Simulation summary

DFT (PBEsol) run on orthorhombic ZnNb5 (Cmmm, #65) finished: Debye temperature derived from elastic moduli = 326.4 K
MACE-MPA-0 (machine-learned potential) run on orthorhombic NiTiGe (Pnma, #62) finished: lowest Γ-point phonon frequency excluding acoustic modes (imaginary reported as negative) = 85.73 cm-1
WC run on rhombohedral BiNaSe2 (R3m, #160) finished: cell volume per atom = 27.0 A^3/atom
optB88-vdW run on trigonal ordered Sn0.5Si0.5Pb3 (P3m1, #156) finished: cell volume per atom = 40.4 A^3/atom
r2SCAN+D3(BJ)+SOC run on tetragonal AlCuCl4 (I-4, #82) finished: formation energy = -1.42 eV/atom
DFT (r2SCAN) run on tetragonal La2Pd2PBiO2 (P4mm, #99), at p = 10 GPa finished: cell volume per atom = 17.9 A^3/atom
optPBE-vdW run on monoclinic HfCu2Te3 (P21/m, #11) (remark: doubtful: it includes the strain energy of another functional's geometry) finished: formation energy = -0.37 eV/atom
HISS run on orthorhombic VMgO3 (Cmcm, #63) finished: largest atomic spin magnetic moment = 0.782 Bohr magnetons
DFT (PBEsol) run on LaTaGe (P4/nmm) finished: cell volume per atom = 22.6 A^3/atom
r2SCAN+D3(BJ) run on rhombohedral Al4SiGe3O14 (R-3m, #166) finished: calculated minimum direct energy gap = 3.644 eV
WC run on Sc3AlO (Pm-3m), on the lattice of Sc3GaO finished: calculated Eg = 0.00 eV
DD-r2SCANH run on MgCdZnO3 (P3m1), +1.5% uniaxial strain along [1-100], other dimensions held finished: calculated minimum direct energy gap = 2.272 eV